| Crystal | System | Theory | Remark | gas-phase electronic contribution to ΔG‡ at 25 °C [kJ mol⁻¹] | Implicit solvation term in ΔG‡ (25 °C) [kJ mol⁻¹] | ZPE part of the Gibbs barrier (25 °C) [kJ mol⁻¹] | Thermal contribution to the activation enthalpy (excluding zero-point energy) at 25 °C [kJ mol⁻¹] | −TΔ‡S (25 °C) [kJ mol⁻¹] |
|---|---|---|---|---|---|---|---|---|
| F⁻-induced rupture of the Si–Si bond in the model silicon cluster Si(SiH3)(OH)2-SiH3 in water with NH4⁺ present | 3 additional explicit water molecules, 1 M preassociated etchant, associative pathway | ωB97M-V/SMD//B3LYP-D4 | this method missed its lab check | -55.1 | 32.2 | 7.4 | -0.7 | 56.5 |